First-principles data

According to r2SCAN meta-GGA, ZnFe$_{2}$Se$_{4}$ (I-42m) has a ρ of 4.97 g cm⁻³ and an E$_{coh}$ per atom of 3.46 eV per atom. According to r2SCAN meta-GGA, NbSn$_{4}$ (P4/mmm) has a ρ of 7.31 g cm⁻³, an energy relative to the most stable decomposition products of 68 meV/atom, an E$_{coh}$ per atom of 3.90 eV per atom and a DOS at E$_{F}$ of 0.40 per eV per atom. At the r²SCAN+rVV10 level, CoAsTe (P2$_{1}$3) shows a ρ of 8.18 g cm⁻³, an energy relative to the most stable decomposition products of 30 meV/atom and an E$_{coh}$ per atom of 3.74 eV per atom. At the r²SCAN+U+rVV10 level, BaCrO$_{3}$ (Cc) shows a ρ of 5.77 g cm⁻³.